| formula | symmetry | system | method | remark | result |
|---|---|---|---|---|---|
| α-V2O5 | Pmmn | V vacancy | r2SCAN+rVV10 with HSE06 band edges | - | N_unpaired (q = +3) 0.00; N_unpaired (q = +2) 1; N_unpaired (q = +1) 0.00; N_unpaired (q = 0) 1; N_unpaired (q = -1) 2; N_unpaired (q = -2) 1 |
| rhombohedral ordered Ga0.8Al0.2Sb | R3m, #160 | Sb antisite on the Ga site (Sb_Ga), on the 3a site, fractional coordinates 0, 0, 0 | r2SCAN+rVV10 with HSE06 band edges | further charges may be stable | N_unpaired (q = +2) 0.00; N_unpaired (q = +1) 1; N_unpaired (q = 0) 0.00 |